Relaxed structures from a DFT study of BCl3 adsorbed on bare Al(111)

They can include metastable forms and reference structures, such as a clean host or a free molecule. Learned potentials proposed many of the starting structures, and made any amorphous part.

A slab (Al64BCl3), relaxed in r2SCAN+rVV10 with the first 32 atoms held:
68
Lattice="11.281 0 0 -5.6405 9.7697 0 0 0 28" pbc="T T F"
Al 0 1.628 5
Al 2.82 1.628 5
Al 5.641 1.628 5
Al 8.461 1.628 5
Al -1.41 4.071 5
Al 1.41 4.071 5
Al 4.23 4.071 5
Al 7.051 4.071 5
Al -2.82 6.513 5
Al 0 6.513 5
Al 2.82 6.513 5
Al 5.641 6.513 5
Al -4.23 8.956 5
Al -1.41 8.956 5
Al 1.41 8.956 5
Al 4.23 8.956 5
Al 1.41 0.814 7.303
Al 4.23 0.814 7.303
Al 7.051 0.814 7.303
Al 9.871 0.814 7.303
Al 0 3.257 7.303
Al 2.82 3.257 7.303
Al 5.641 3.257 7.303
Al 8.461 3.257 7.303
Al -1.41 5.699 7.303
Al 1.41 5.699 7.303
Al 4.23 5.699 7.303
Al 7.051 5.699 7.303
Al -2.82 8.141 7.303
Al 0 8.141 7.303
Al 2.82 8.141 7.303
Al 5.641 8.141 7.303
Al 2.819 0.001 9.606
Al 11.273 0.012 9.594
Al 4.209 2.448 9.612
Al 7.038 2.442 9.611
Al 9.868 2.444 9.625
Al 1.396 2.45 9.619
Al -0.001 4.912 9.641
Al 2.801 4.881 9.609
Al 5.625 4.885 9.598
Al 8.455 4.885 9.598
Al 4.22 7.325 9.588
Al 7.035 7.334 9.587
Al -0.012 9.755 9.623
Al 2.798 9.763 9.609
Al -1.396 7.345 9.672
Al 1.381 7.338 9.67
Al -0.01 1.645 11.932
Al 2.798 1.649 11.932
Al 5.625 1.627 11.918
Al 8.451 1.636 11.929
Al -1.43 4.073 11.94
Al 4.218 4.061 11.928
Al 7.029 4.063 11.916
Al -2.875 6.489 11.868
Al 2.839 6.482 11.883
Al 5.626 6.51 11.921
Al -4.274 8.959 11.883
Al 4.244 8.954 11.881
Al 1.405 4.073 11.955
Al -1.477 8.988 12.045
Al -0.025 6.496 12.146
Al 1.443 8.983 12.053
B -0.029 7.301 14.217
Cl -1.531 8.497 14.482
Cl 1.49 8.491 14.477
Cl -0.023 6.024 15.489

A slab (Al64BCl3), relaxed in r2SCAN+rVV10 with the first 32 atoms held:
68
Lattice="11.281 0 0 -5.6405 9.7697 0 0 0 28" pbc="T T F"
Al 0 1.628 5
Al 2.82 1.628 5
Al 5.641 1.628 5
Al 8.461 1.628 5
Al -1.41 4.071 5
Al 1.41 4.071 5
Al 4.23 4.071 5
Al 7.051 4.071 5
Al -2.82 6.513 5
Al 0 6.513 5
Al 2.82 6.513 5
Al 5.641 6.513 5
Al -4.23 8.956 5
Al -1.41 8.956 5
Al 1.41 8.956 5
Al 4.23 8.956 5
Al 1.41 0.814 7.303
Al 4.23 0.814 7.303
Al 7.051 0.814 7.303
Al 9.871 0.814 7.303
Al 0 3.257 7.303
Al 2.82 3.257 7.303
Al 5.641 3.257 7.303
Al 8.461 3.257 7.303
Al -1.41 5.699 7.303
Al 1.41 5.699 7.303
Al 4.23 5.699 7.303
Al 7.051 5.699 7.303
Al -2.82 8.141 7.303
Al 0 8.141 7.303
Al 2.82 8.141 7.303
Al 5.641 8.141 7.303
Al 2.803 0.01 9.618
Al 5.627 0.01 9.609
Al 8.453 0.008 9.614
Al 11.269 0.008 9.627
Al 1.397 2.449 9.628
Al 9.86 2.449 9.623
Al 4.215 2.452 9.625
Al 7.037 2.452 9.62
Al -0.012 4.888 9.614
Al 2.809 4.891 9.626
Al 5.626 4.893 9.625
Al 8.446 4.892 9.621
Al -1.426 7.334 9.609
Al 1.401 7.332 9.61
Al 4.219 7.334 9.627
Al 7.035 7.336 9.624
Al 5.622 1.638 11.947
Al 8.442 1.638 11.944
Al -1.428 4.081 11.945
Al -2.839 6.524 11.946
Al -0.019 6.524 11.92
Al -1.429 8.967 11.924
Al 1.392 8.965 11.921
Al -0.018 1.638 11.96
Al 2.801 1.638 11.96
Al 1.393 4.082 11.955
Al 4.212 4.081 11.961
Al 7.032 4.081 11.951
Al 2.802 6.523 11.955
Al 5.622 6.523 11.961
Al -4.248 8.966 11.959
Al 4.212 8.965 11.957
Cl 0.252 6.354 15.668
B -0.011 8.075 15.652
Cl -1.633 8.707 15.652
Cl 1.347 9.165 15.655

A slab (Al64BCl3), relaxed in rev-vdW-DF2 with the first 32 atoms held:
68
Lattice="11.4311 0 0 -5.7155 9.8996 0 0 0 28.3724" pbc="T T F"
Al 0 1.65 5.066
Al 2.857 1.65 5.066
Al 5.716 1.65 5.066
Al 8.573 1.65 5.066
Al -1.429 4.125 5.066
Al 1.429 4.125 5.066
Al 4.286 4.125 5.066
Al 7.145 4.125 5.066
Al -2.857 6.6 5.066
Al 0 6.6 5.066
Al 2.857 6.6 5.066
Al 5.716 6.6 5.066
Al -4.286 9.075 5.066
Al -1.429 9.075 5.066
Al 1.429 9.075 5.066
Al 4.286 9.075 5.066
Al 1.429 0.825 7.4
Al 4.286 0.825 7.4
Al 7.145 0.825 7.4
Al 10.002 0.825 7.4
Al 0 3.3 7.4
Al 2.858 3.3 7.4
Al 5.716 3.3 7.4
Al 8.573 3.3 7.4
Al -1.429 5.775 7.4
Al 1.429 5.775 7.4
Al 4.286 5.775 7.4
Al 7.145 5.775 7.4
Al -2.857 8.249 7.4
Al 0 8.249 7.4
Al 2.858 8.249 7.4
Al 5.716 8.249 7.4
Al 0.009 0.004 9.722
Al 4.278 2.472 9.74
Al 7.149 2.466 9.748
Al -2.846 4.938 9.728
Al 2.852 4.936 9.733
Al 5.716 4.939 9.722
Al -4.284 7.418 9.711
Al 4.293 7.412 9.711
Al -2.845 9.894 9.723
Al 0.004 9.884 9.733
Al 2.854 9.887 9.735
Al -1.417 2.468 9.765
Al 1.425 2.476 9.751
Al 0.015 4.972 9.774
Al -1.394 7.434 9.797
Al 1.415 7.427 9.798
Al -2.882 6.557 12.028
Al 2.902 6.551 12.043
Al -4.298 9.061 12.039
Al 4.329 9.053 12.047
Al 2.869 1.649 12.096
Al 5.731 1.622 12.09
Al 8.593 1.636 12.12
Al 0.02 1.652 12.111
Al -1.421 4.109 12.123
Al 1.456 4.11 12.127
Al 4.306 4.094 12.087
Al 7.155 4.096 12.089
Al 5.732 6.575 12.077
Al -1.459 9.088 12.192
Al 1.49 9.085 12.203
Al 0.005 6.547 12.321
B 0.008 7.33 14.393
Cl -1.504 8.508 14.667
Cl 1.533 8.509 14.66
Cl 0.018 6.015 15.637

A slab (Al64BCl3), relaxed in vdW-DF2 with the first 32 atoms held:
68
Lattice="11.5698 0 0 -5.7849 10.0198 0 0 0 28.7168" pbc="T T F"
Al 0 1.67 5.128
Al 2.892 1.67 5.128
Al 5.785 1.67 5.128
Al 8.678 1.67 5.128
Al -1.446 4.175 5.128
Al 1.446 4.175 5.128
Al 4.338 4.175 5.128
Al 7.231 4.175 5.128
Al -2.892 6.68 5.128
Al 0 6.68 5.128
Al 2.892 6.68 5.128
Al 5.785 6.68 5.128
Al -4.338 9.185 5.128
Al -1.446 9.185 5.128
Al 1.446 9.185 5.128
Al 4.338 9.185 5.128
Al 1.446 0.835 7.49
Al 4.338 0.835 7.49
Al 7.231 0.835 7.49
Al 10.124 0.835 7.49
Al 0 3.34 7.49
Al 2.892 3.34 7.49
Al 5.785 3.34 7.49
Al 8.678 3.34 7.49
Al -1.446 5.845 7.49
Al 1.446 5.845 7.49
Al 4.338 5.845 7.49
Al 7.231 5.845 7.49
Al -2.892 8.349 7.49
Al 0 8.349 7.49
Al 2.892 8.349 7.49
Al 5.785 8.349 7.49
Al 1.474 2.484 9.848
Al 1.433 7.523 9.84
Al -2.866 10.001 9.847
Al -1.424 2.494 9.866
Al 4.343 2.484 9.859
Al 7.228 2.49 9.887
Al -2.89 5.007 9.868
Al 0.024 5.044 9.866
Al 2.912 5.001 9.86
Al 5.78 5.013 9.865
Al -4.334 7.518 9.858
Al -1.401 7.492 9.852
Al 4.341 7.515 9.876
Al -5.758 10.006 9.859
Al 0.038 9.989 9.871
Al 2.882 9.994 9.858
Al -1.416 4.131 12.243
Al 1.5 4.12 12.218
Al -2.818 6.643 12.236
Al 2.798 6.729 12.247
Al 0.091 1.611 12.253
Al 2.991 1.586 12.259
Al 5.848 1.594 12.282
Al 8.711 1.638 12.258
Al 4.356 4.163 12.261
Al 7.234 4.17 12.281
Al 5.79 6.674 12.268
Al -1.18 9.028 12.28
Al -4.224 9.133 12.256
Al 4.368 9.163 12.259
Al 0.031 6.501 13.062
Al 1.591 9.247 13.238
B -0.095 6.183 15.185
Cl 1.689 9.321 15.427
Cl 1.147 5.26 16.069
Cl -1.492 6.776 16.117
